Crystal; Method; d_min (film–substrate) [angstrom]; Potential step due to the interface dipole [eV]
MgRh₂O₄(100) (Fd3̄m) with a Ca(100) (Fm3̄m) overlayer; r²SCAN+rVV10; 2.08; -2.64
Bi₄Te₃(101̄4) (R3̄m) with a Mo₂N(100) (I4₁/amd) overlayer; r²SCAN+rVV10; 2.68; -0.08
Pnma TiB(101) on Fm-3m Mg2Ge(111); r²SCAN+rVV10; 2.23; 1.12
I4/mcm CuAl2(110) on F-43m SiC(110); r²SCAN+rVV10; 1.97; -0.50
NaHF₂(011̄2) (R3̄m) with a TiGa₃(001) (I4/mmm) overlayer; r²SCAN+rVV10; 2.11; 2.48
Ca₃SnO(110) (Pm3̄m) with a Lu(101̄1) (P6₃/mmc) overlayer; r²SCAN+rVV10; 3.03; 1.38
Sr₃Sn₂O₇(100) (Cmcm) with a CrB(010) (Cmcm) overlayer; r²SCAN+rVV10; 2.13; 2.79
SiO₂(101) (P4₁2₁2) with a Sb(0001) (R3̄m) overlayer; r²SCAN+rVV10; 1.98; -2.89
I41/amd Sn(100) on Fddd Ag2SO4(011); r²SCAN+rVV10; 2.28; -1.05
HfZrO₄(001) (P2₁) [ferroelectric hafnia (100)] with a LuIr₂(100) (Fd3̄m) overlayer; r²SCAN+rVV10; 2.10; -1.00
CdF₂(110) (Fm3̄m) with a PdCu₃(110) (Pm3̄m) overlayer; r²SCAN+rVV10; 2.02; 0.31
AuBr(001) (P4₂/ncm) with a NbGe₂(0001) (P6₂22) overlayer; r²SCAN+rVV10; 2.67; -0.66